Simulation summary

formula & theory & result \\
\hline
C2H4 adsorbed on Al/Rh-terminated RhAl(110) & rev-vdW-DF2 & shortest C-Rh distance (adsorbate C, surface Rh) 2.23 Å; internal C-H bond length of the adsorbate 1.09 Å; C–C bond length in the adsorbate 1.41 Å \\
CH3C(CH)O adsorbed on Rh(111) & rev-vdW-DF2 & shortest C-Rh distance (adsorbate C, surface Rh) 2.07 Å; shortest O-Rh distance (adsorbate O, surface Rh) 2.06 Å; internal C-H bond length of the adsorbate 1.10 Å; maximum C-C bond length within the adsorbate 1.50 Å; internal C-O bond length of the adsorbate 1.27 Å \\